First-principles data

With r2SCAN+U, we obtain for an olivine-type LiMnAsO4(121) slab a surface formation energy of 0.8 J/m².